Calculated properties

Experimentally, NaBr (Fm-3m) has a density of 3.202 g/cm³ (cubic, single crystal, 300 K) and a = 5.96 Å (cubic, single crystal).
Q: What does r2SCAN give for rocksalt sodium bromide (Fm-3m)?
A: The density is 3.265 g/cm³, the mean distance to the nearest neighbour is 2.969 Å, the lattice constant a is 5.937 Å and the mean distance from the Na site to its 6 nearest neighbours is 2.969 Å.